According to DD-r²SCAN, As replacing Si next to B replacing C in 4H-SiC (global-minimum configuration found for each charge state) (remark: not checked against measurements) has a lowest principal elastic dipole moment at charge 0 (positive sign: defect expands the lattice) of 9.3 eV, a P2 (q = 0), elastic dipole tensor eigenvalue with P1 ≤ P2 ≤ P3 (positive for expansion) of 10.0 eV and a P1 in the 0 charge state (elastic dipole principal values ordered P1 ≥ P2 ≥ P3, positive for dilatation of the crystal) of 10.2 eV.